Ca2Fr3I2Cl5 in I4/mmm, No. 139 by r²SCAN+rVV10 => calculated energy band gap 4.8 eV
Ra3Os2O9 in R-3m by HSE06 => calculated energy band gap 1.1 eV
SnRh2Ti2 in P4/mbm, No. 127 by r2SCAN => calculated energy band gap 0.0 eV
Cu2V3Sb(PO4)6 in P1 by HSE06 => calculated energy band gap 0.3 eV
In3Au2PtScY2 in Amm2, No. 38 by r2SCAN => calculated energy band gap 0.0 eV
wurtzite GaAs in P63mc, No. 186 by GW (G₀W₀@r²SCAN) => calculated energy band gap 1.4 eV [lab value: GaAs (phase not stated): band gap 1.42 eV (crystalline material)]
RuI3Br in P21/m, No. 11 by HSE06 => calculated energy band gap 0.7 eV
NpBaCl6 in R-3, No. 148 by HSE06 => calculated energy band gap 3.6 eV
RbBi2SeO3F5 in P21/c, No. 14 by HSE06 => calculated energy band gap 4.8 eV
Ti3Zn2MgO8 in C2/m, No. 12 by r²SCAN+U => calculated energy band gap 0.8 eV
Pt2GeO6 in C2/m, No. 12 by HSE06 => calculated energy band gap 3.2 eV
SrLaZnRuO6 in Pc by HSE06 => calculated energy band gap 2.8 eV
SnCuSm in P63mc, No. 186 by HSE06 (remark: 4f levels left out) => calculated energy band gap 0.0 eV
Na4OsO5 in I4 by r2SCAN => calculated energy band gap 0.3 eV
6H-perovskite Ba4Sb2O9 in P63/mmc, No. 194 by HSE06 => calculated energy band gap 4.7 eV
Ba2Zn3In5 in Ibam by r2SCAN => calculated energy band gap 0.0 eV